DFT results

At the r²SCAN level, V<sub>12</sub>FePt<sub>3</sub> (Pmmm, orthorhombic) shows an absolute value of the spin moment μ<sub>S</sub> at the Fe site (SOC included) of 1.93 μB.
According to r²SCAN, Mg<sub>2</sub>FeRh<sub>4</sub>Sn (P4/mmm, tetragonal) has an absolute value of the spin moment μ<sub>S</sub> at the Fe site (SOC included) of 3.54 μB, an absolute value of the spin moment μ<sub>S</sub> at the Rh site (SOC included) of 0.36 μB and a net μ<sub>spin</sub> (SOC) of 4.67 μB per formula unit.
At the r2SCAN+rVV10 level, PbIn<sub>2</sub>PaCl<sub>8</sub> (P2/m, monoclinic) shows an absolute value of the spin moment μ<sub>S</sub> at the Pa site (SOC included) of 0.85 μB and a net μ<sub>spin</sub> (SOC) of 0.93 μB per formula unit.
According to r2SCAN+rVV10, NaAgNpCl<sub>6</sub> (P-31c, trigonal) has an absolute value of the spin moment μ<sub>S</sub> at the Np site (SOC included) of 2.73 μB and a net μ<sub>spin</sub> (SOC) of 2.87 μB per formula unit.
According to r²SCAN, HfFeGe (P4/nmm, tetragonal) has an absolute value of the spin moment μ<sub>S</sub> at the Fe site (SOC included) of 2.72 μB and a net μ<sub>spin</sub> (SOC) of 2.51 μB per formula unit.
At the r²SCAN level, TlAgNpS<sub>3</sub> (Cmcm, orthorhombic) shows an absolute value of the spin moment μ<sub>S</sub> at the Np site (SOC included) of 2.81 μB.
At the r2SCAN+rVV10 level, Eu<sub>2</sub>BiH (P4/nmm, tetragonal) shows an absolute value of the spin moment μ<sub>S</sub> at the Eu site (SOC included) of 6.64 μB and a net μ<sub>spin</sub> (SOC) of 13.98 μB per formula unit.
According to r²SCAN, Sc<sub>3</sub>Pu(BO<sub>3</sub>)<sub>4</sub> (C2, monoclinic) has an absolute value of the spin moment μ<sub>S</sub> at the Pu site (SOC included) of 4.31 μB and a net μ<sub>spin</sub> (SOC) of 4.85 μB per formula unit.
At the r2SCAN+rVV10 level, RbNpS<sub>2</sub> (P6<sub>3</sub>/mmc, hexagonal) shows an absolute value of the spin moment μ<sub>S</sub> at the Np site (SOC included) of 3.53 μB and a net μ<sub>spin</sub> (SOC) of 3.88 μB per formula unit.
At the r²SCAN level, Sr<sub>2</sub>MnIr<sub>3</sub>Ge<sub>4</sub> (P-4m2, tetragonal) shows an absolute value of the spin moment μ<sub>S</sub> at the Mn site (SOC included) of 3.62 μB.
According to r²SCAN, Am2PN4 (Pnma) has an absolute value of the spin moment μ<sub>S</sub> at the N site (SOC included) of 0.16 μB and a net μ<sub>spin</sub> (SOC) of 10.67 μB per formula unit.
According to r²SCAN, Ni<sub>12</sub>PtGa<sub>3</sub> (P4/mmm, tetragonal) has an absolute value of the spin moment μ<sub>S</sub> at the Pt site (SOC included) of 0.36 μB and a net μ<sub>spin</sub> (SOC) of 5.19 μB per formula unit.
According to r²SCAN, Sc<sub>2</sub>Ti<sub>2</sub>CSb<sub>2</sub> (I4/mmm, tetragonal) has an absolute value of the spin moment μ<sub>S</sub> at the Ti site (SOC included) of 0.33 μB.
At the r²SCAN level, EuCrOsO6 (P-31c) shows an absolute value of the spin moment μ<sub>S</sub> at the Eu site (SOC included) of 6.22 μB, an absolute value of the spin moment μ<sub>S</sub> at the Cr site (SOC included) of 2.15 μB, an absolute value of the spin moment μ<sub>S</sub> at the Os site (SOC included) of 0.97 μB and a net μ<sub>spin</sub> (SOC) of 10.88 μB per formula unit.
According to r²SCAN, TiAuZn (P6<sub>3</sub>/mmc, hexagonal) has an absolute value of the spin moment μ<sub>S</sub> at the Ti site (SOC included) of 0.55 μB.
At the r²SCAN level, GdAuGe (P6<sub>3</sub>mc, hexagonal) shows an absolute value of the spin moment μ<sub>S</sub> at the Gd site (SOC included) of 7.04 μB.